{"compound": "BaF2(111) facet", "system": "reaction Ba(py)2* + 2 F* → Ba vacancy + BaF2(py)2(g) (py = pyridine) at a top Ba atom (originally bonded to 7 F), 1.48 nm^2 surface supercell", "method": "r2SCAN+rVV10", "remark": "not checked against measurements; a state may be metastable", "desorption energy of the etch product [eV]": 5.62}
{"compound": "Si(100)-(2×1):Br with one Br per dimer Si atom", "system": "one impact of a neutral 25 eV Ne atom, vertical incidence, aimed 0.1 Å from the highest Si, line passing 0.77 Å from an Br at z = +2.1 Å and 0.10 Å from an Si at z = 0 (z up from the top), slab 0 K, depth below the host's top atom, negative above", "method": "r2SCAN molecular dynamics", "remark": "one trajectory, not a mean", "distance from the projectile to its nearest atom (at 0.8 fs) [Å]": 3.37, "distance from the projectile to its nearest atom (at 5 fs) [Å]": 2.74, "distance from the projectile to its nearest atom (at 9.3 fs) [Å]": 2.13, "distance from the projectile to its nearest atom (at 13.8 fs) [Å]": 1.58, "distance from the projectile to its nearest atom (at 17.3 fs) [Å]": 1.40, "distance from the projectile to its nearest atom (at 21.1 fs) [Å]": 1.59}
{"compound": "1.56 at.% Be-substituted Si (Fd-3m, impurity density 7.7×10²⁰ cm⁻³)", "system": "non-SOC calculation, ordered array of neutral impurities, host at its undoped r2SCAN lattice constants", "method": "LAK on r2SCAN geometries", "remark": "the same calculation in HSE06 missed its lab check", "calculated change in the band gap (undoped host with as many holes in jellium) [eV]": 0.032, "optical effective mass (undoped host with as many holes in jellium) [m_e]": 0.411, "unscreened plasma energy (undoped host with as many holes in jellium) [eV]": 2.28}
{"compound": "MgO", "space_group": "Fm-3m", "system": "F on O's site next to Sc on Mg's site, charge +1, spin 1/2, about C2v symmetry, nucleus: O with 5 Mg at 2.10 to 2.17 Å and 1 Sc at 2.12 Å, 2.12 Å from the atom with the most spin, mean of 2 alike", "method": "r2SCAN on HSE06 geometries", "quadrupole coupling eQVzz/h of ¹⁷O [MHz]": 0.86, "net spin on the atom (in its Voronoi cell) [electrons]": 0.002}
{"compound": "alpha-quartz SiO2", "system": "Na_i-B_Si, global-minimum configuration found for each charge state", "method": "HSE06 hybrid DFT", "remark": "the supercell may bias an open shell's anisotropy; not checked against measurements", "slope of the formation energy with tensile biaxial strain in the (001) plane (charge +1, Fermi level at the valence band top) [meV/%]": -49, "slope of the formation energy with tensile strain under uniaxial stress along [100] (charge +1, Fermi level at the valence band top, minimum over orientations) [meV/%]": -80, "slope of the formation energy with tensile strain under uniaxial stress along [100] (charge +1, Fermi level at the valence band top, maximum over orientations) [meV/%]": 29}
{"compound": "zincite (ZnO)", "system": "Pd_i center, lowest-energy state along the hop path", "method": "DFT (PBEsol)", "remark": "a rival form or path lies close; not checked against measurements", "relaxation volume (charge +1, Fermi level at the valence band top) [Å³]": 19.4, "relaxation volume (charge +1, Fermi level at the conduction band bottom) [Å³]": 21.0}
{"compound": "W solute at the fcc Cu Σ7 (321)[-111] STGB", "system": "dopant on Cu site, 4.18 dopant atoms/nm²", "method": "LAK + Landauer transport", "remark": "the same calculation in r2SCAN missed its lab check on pure metals' clean boundaries; may not be converged", "specific resistance added to the clean boundary's [fΩ m²]": 0.776, "specific resistance [fΩ m²]": 0.938, "mean electron reflection probability [%]": 51.7, "Landauer conductance per area [×10¹⁵ S/m²]": 0.5514}
{"compound": "the reaction HCHO* → HCO* + H* on Rh(111) precovered with 3.0 PF3 per nm²", "system": "1.01 nm² cell", "method": "optB88-vdW//rev-vdW-DF2", "remark": "the same calculation in rev-vdW-DF2 missed its lab check on clean surfaces' barriers", "activation barrier from the adsorbed reactant [eV]": 0.24, "reverse activation barrier from the separately adsorbed products [eV]": 0.64, "energy of the transition state less that on the clean surface, both relative to the gas [eV]": -0.03}
{"compound": "the aqueous cleavage of the Hf-O bond of Hf(OH)3-OHf(OH)3 (a cluster model of HfO2) by HF", "system": "4 further explicit waters, etchant at 1 mol/L, a path on which the metal first binds the new group", "method": "ωB97M-V/C-PCM//B3LYP-D4", "remark": "this method missed its lab check; includes the metal's uptake of water; the metal may hold too few waters; forms with a further bridge, which can be much lower, were left out", "Gibbs energy of the reactant complex relative to the separated reactants (25 °C) [kJ/mol]": -159.8, "Gibbs energy of the first transition state relative to the separated reactants (Hf-F forms, 25 °C) [kJ/mol]": -109.8, "Gibbs energy of the first intermediate relative to the separated reactants (with the bond whole and a new group other than water on the metal, 25 °C) [kJ/mol]": -209.9, "Gibbs energy of the second transition state relative to the separated reactants (2 H transfers, 25 °C) [kJ/mol]": -147.5, "Gibbs energy of the second intermediate relative to the separated reactants (with the bond whole and a new group other than water on the metal, 25 °C) [kJ/mol]": -148.1, "Gibbs energy of the third transition state relative to the separated reactants (Hf-O breaks, 25 °C) [kJ/mol]": -142.2}
{"compound": "zinc blende ZnS with Ca on 25% of the cation sites", "system": "stress-free, one quasi-random Zn36Ca12S48 cell", "method": "DFT-LDA", "remark": "not checked against measurements", "energy relative to the wurtzite phase [meV per formula unit]": 29.0}
{"compound": "GaAl3P4", "space_group": "#215", "system": "H_P center, chemically ordered alloy, growth conditions giving the lowest formation energy, Δμ(H) = -0.71 eV, Δμ(P) = -1.05 eV with respect to elemental H and P", "method": "r2SCAN with HSE06 band edges", "remark": "the defect may not keep this charge in a larger cell; an unsure finite-size correction; not checked against measurements", "formation energy with Fermi level at valence band top (charge -3) [eV]": 10.80}
{"compound": "MFM capacitor at V = 0 (film: Pca21 Hf0.5Zr0.5O2 (001), both electrodes: Mo (110))", "system": "8 cation planes thick, ordered alloy, bcc Mo strained to fit the film, abrupt single-domain model, polarization counted from cubic fluorite, with W in place of all the outermost cations and 1 O added for each outermost cation at its top interface, polarized away from the top interface", "method": "r2SCAN+rVV10", "remark": "not checked against measurements; the film became distorted at an interface", "shift of the top interface's electron barrier from the stoichiometric interface's [eV]": 0.84}
{"compound": "initially adsorbate-free β-Si3N4(0001) surface in a rearranged configuration, at an adsorbed HF loading of 9.3/nm²", "system": "1.50 nm^2 surface supercell", "method": "r2SCAN+rVV10", "remark": "a rebuilt layer, which a real surface needn't reach", "highest occupied level of the slab's upper half (relative to vacuum) [eV]": -5.62, "lowest unoccupied level of the slab's upper half (relative to vacuum) [eV]": -0.73}
{"compound": "bixbyite Y2O3", "system": "Cu_Y center, charge +1, spin 1/2, on the Y site with 6 O at a mean 2.28 Å, about C1 symmetry, nucleus: Y with 6 O at 2.21 to 2.44 Å, 2.33 Å from the atom with the most spin", "method": "DD-PBE0 on HSE06 geometries", "remark": "hardly checked against measurements for such a metal; the isotropic part lacks core polarization", "isotropic ⁸⁹Y hyperfine coupling a [MHz]": 6.01, "axial ⁸⁹Y hyperfine coupling b (A∥ = a + 2b) [MHz]": 0.20}
{"compound": "Ga3AlP4", "space_group": "#215", "system": "Zn_i center, alloy with an ordered atomic arrangement", "method": "DD-RSH-CAM", "distance from the Zn atom to its nearest neighbour, P (charge +2) [Å]": 2.40}
{"compound": "O-vacancy defect near the interface between HfSiO4 and Si(001)", "system": "in a-HfSiO4 at a distance of 4.0 Å from interface 1, where the upper Si(001) surface meets HfSiO4, position coordinated to 2 Hf and 1 Si", "method": "HSE06 hybrid DFT", "remark": "one site in one model", "net spin moment (charge state 0) [μB]": 0.00, "shortest distance across the vacancy, Si-Hf (charge state 0) [Å]": 2.85}
{"compound": "(-111)-oriented monoclinic HfO2 with a hydroxylated surface holding 2.3 terminal OH, 2.3 bridged OH and 2.3 H2O per square nanometre", "system": "C atom (in C4F5; bonded to C and F, and to O of the surface) of reacted hexafluorobutadiene (split into F (on Hf) and C4F5 (on O)), coverage = 0.76/nm2", "method": "HSE06 ΔSCF on r2SCAN+rVV10 geometries", "remark": "its lab check passed, but had no case like this; other products may be lower", "core-level C 1s binding energy (from the vacuum level of the adsorbate-free surface, calibrated to one measured line) [eV]": 293.42}
{"compound": "a shorted capacitor of tetragonal (P4mm) PbZr0.5Ti0.5O3 (001) between Ni-ended NiAl(001) electrodes", "system": "17 cation planes thick, ending in (Zr,Ti)O2, ordered alloy, CsCl-type NiAl strained to fit the film, abrupt single-domain model", "method": "RPBE on r2SCAN+rVV10 geometries", "remark": "not checked against measurements; carriers spilled into the film in r2SCAN+rVV10, so barriers and fields reflect a pinned band edge, not the interface", "out-of-plane electric field in the film (negative if it opposes the polarization) [MV/cm]": -3.8}
{"compound": "an O vacancy holding one H in amorphous Sn-Zn oxide (Sn:Zn = 1:1)", "system": "charge -1, with H bonded to Zn at 1.73 Å, Sn at 1.87 Å, and 2.57 Å from the nearest O", "method": "r2SCAN meta-GGA", "remark": "a learned potential made the glass; this method's wavenumbers just missed their lab check", "highest harmonic wavenumber of H [cm-1]": 1534, "Bader charge of H [e]": -0.47}
{"compound": "amorphous Ga-Zn oxide (Ga:Zn = 1:1)", "system": "O atom (bonded to 2 Ga and 2 Zn; to 1 Ga and 2 Zn without the defect; 2.84 Å from the defect) at an O vacancy holding one H (charge +1; as H on metal; the missing O was bonded to 3 Ga; nearest metals Ga at 1.9 Å, Ga at 2.4 Å, Ga at 2.8 Å, Zn at 2.9 Å and Zn at 3.4 Å)", "method": "HSE06 on r2SCAN geometries", "remark": "such values missed their lab check; a learned potential made the glass; the sign means little, as η is near 1", "quadrupole coupling C_Q of ¹⁷O [MHz]": 1.38}
{"compound": "one H atom on free-standing monolayer 1H-WSe2 with one Se vacancy in the upper face", "system": "where it lands from above", "method": "rev-vdW-DF2 on r2SCAN+rVV10 geometries", "net spin moment [μB]": 1}
{"compound": "alpha-Al2O3", "space_group": "R-3c", "system": "interstitial Co, charge 0, spin 1/2, about C1 symmetry, nucleus: Co with 4 O at 1.91 to 2.24 Å and 1 Al at 2.07 Å, part of the defect and with the most spin", "method": "HSE06 hybrid DFT", "remark": "transition-metal guests' couplings missed their lab check; this charge is never the stable one; the orbital term is left out, and may be large", "isotropic ⁵⁹Co hyperfine coupling a [MHz]": -521, "axial ⁵⁹Co hyperfine coupling b (A∥ = a + 2b) [MHz]": -165}
{"compound": "W", "space_group": "#229", "system": "substitutional Cr on the W site at the 1/2⟨111⟩ 71° mixed dislocation, b = 1/2⟨111⟩, ξ ∥ ⟨111⟩, (110) glide plane, defect repeated periodically every 8.2 Å along the line", "method": "DFT (PBEsol)", "distance from Cr to its nearest atom (in the bulk) [Å]": 2.70, "Löwdin charge of Cr (in the bulk) [e]": 0.35}
{"compound": "4H-SiC", "system": "C_i-Ti_Si, 4H polytype, charge -2, on the Si site with 4 C at 1.88 to 1.89 Å and the C site with 4 Si at 1.88 to 1.90 Å, atom: Ti with 5 C at 1.96 to 2.07 Å, part of the defect", "method": "HSE06 ΔSCF on r2SCAN geometries", "remark": "such values missed their lab check, which had only other elements", "core-level Ti 2p binding-energy shift (relative to Ti on Si's site at charge 0) [eV]": -2.10}
{"compound": "In-Ga-Zn oxide (amorphous, 1:3:2 metal atomic ratio)", "system": "O atom (bonded to 2 In and 1 Zn; 3.26 Å from the defect) at an O vacancy (charge 0; the missing O was bonded to 1 In and 2 Zn; nearest metals Zn at 1.8 Å, In at 1.8 Å, Zn at 1.8 Å, In at 3.4 Å and In at 3.4 Å)", "method": "r2SCAN meta-GGA", "remark": "not checked against measurements; a learned potential made the glass; with the core hole its sign may differ", "initial-state O 1s binding-energy shift (relative to its element's mean in the defect-free film) [eV]": -0.17, "initial-state O 1s binding-energy shift (relative to the same atom without the defect) [eV]": 0.06}
{"compound": "the gas-phase protolysis Rh(CH2CHCH2)3 + CH3CH2OH → Rh(CH2CHCH2)2(CH3CH2O) + CH3CHCH2", "method": "ωB97M-V//ωB97X-D3(BJ)", "remark": "this method missed its lab check on transition metals' reaction enthalpies", "reaction enthalpy at 298 K [kJ/mol]": 60.9, "Gibbs energy of reaction at 100 °C and 1 bar [kJ/mol]": 54.8, "Gibbs energy of reaction at 200 °C and 1 bar [kJ/mol]": 53.8, "Gibbs energy of reaction at 300 °C and 1 bar [kJ/mol]": 52.9, "Gibbs energy of reaction at 400 °C and 1 bar [kJ/mol]": 52.2}
{"compound": "hexagonal BN", "system": "O_N-C_N, at the measured lattice, charge +1, spin 1/2, about Cs symmetry, nucleus: N with 3 B at 1.40 to 1.48 Å, 2.53 Å from the atom with the most spin", "method": "r2SCAN on HSE06 geometries", "quadrupole coupling eQVzz/h of ¹⁴N [MHz]": -0.48, "net spin on the atom (in its Voronoi cell) [electrons]": 0.050}
{"compound": "Si2N2O", "space_group": "Cmc21", "system": "Bi on Si's site, charge 0, spin 1/2, about C1 symmetry, nucleus: Si with 1 O at 1.61 Å and 3 N at 1.68 to 1.75 Å, 4.83 Å from the atom with the most spin", "method": "PBEsol on HSE06 geometries", "remark": "the isotropic part lacks core polarization", "isotropic ²⁹Si hyperfine coupling a [MHz]": 4.30, "axial ²⁹Si hyperfine coupling b (A∥ = a + 2b) [MHz]": -1.29}
{"compound": "SiH3N(CH3)2 adsorbed on Si-terminated C54-TiSi2(111) precovered with 3.9 (Cp) per nm²", "system": "1.82 nm² cell", "method": "optB88-vdW//rev-vdW-DF2", "remark": "the same calculation in rev-vdW-DF2 missed its lab check on clean surfaces; it may split as it lands; the layer has a lower arrangement that the search missed", "adsorption energy (negative if bound) [eV]": -0.55}
{"compound": "a-In-Zn-O (cation ratio In:Zn = 1:2)", "system": "Zn atom (bonded to 4 O; 2.65 Å from the defect) at interstitial H (charge -1; as a hydroxyl; nearest metals Zn at 2.7 Å, In at 2.7 Å, Zn at 2.8 Å, Zn at 3.1 Å and Zn at 3.1 Å)", "method": "LAK on r2SCAN geometries", "remark": "such values missed their lab check; a learned potential made the glass; it may ionize in a larger cell; metals trap two of the electrons, and in HSE06 such forms are almost never as stable as charge +1; includes a lasting rearrangement of the glass; the sign means little, as η is near 1", "quadrupole coupling C_Q of ⁶⁷Zn [MHz]": 22.8}
{"compound": "α-quartz GeO2", "space_group": "P3121", "system": "Hf on Ge's site next to a vacancy of O, in its lowest form at each charge", "method": "DD-r2SCAN", "remark": "the pair may not be bound; not checked against measurements", "relaxation volume (charge 0) [Å³]": 7.3, "slope of the formation energy with tensile biaxial strain in the (001) plane (charge 0) [meV/%]": -26, "slope of the formation energy with tensile strain under uniaxial stress along [100] (charge 0, minimum over orientations) [meV/%]": -31, "slope of the formation energy with tensile strain under uniaxial stress along [100] (charge 0, maximum over orientations) [meV/%]": 22}
{"compound": "a-Ga-Zn-O (cation ratio Ga:Zn = 1:5)", "system": "O atom (bonded to 1 Ga and 3 Zn; to 1 Ga and 2 Zn without the defect; 3.49 Å from the defect) at interstitial H (charge -1; as a hydroxyl; nearest metals Zn at 2.4 Å, Zn at 2.5 Å, Zn at 2.5 Å, Zn at 2.6 Å and Ga at 2.8 Å)", "method": "r2SCAN meta-GGA", "remark": "such values missed their lab check; a learned potential made the glass; metals trap two of the electrons, and in HSE06 such forms are almost never as stable as charge +1; includes a lasting rearrangement of the glass", "quadrupole coupling C_Q of ¹⁷O [MHz]": -1.92, "field-gradient asymmetry η": 0.42}